| compound | system | theory | remark | Ru 3d5/2 binding energy (referenced to the Fermi level, calibrated to one measured line) [eV] | Ru 3d5/2 core-level shift with respect to the substrate line [eV] |
|---|---|---|---|---|---|
| Ru(0001) (clean surface) | surface Ru atom (bonded to 9 Ru, and to Cl and W of the adsorbate; 0.1 Å above the adsorbate-free surface's top heavy atom; one of 2 alike) beside reacted WCl6 (split into Cl4W (on Ru) and 2 × Cl (on Ru)), 0.99 nm⁻² coverage | PBEsol ΔSCF on r²SCAN+rVV10 geometries | its lab check passed, but had no case like this; other products may be lower | 279.76 | -0.23 |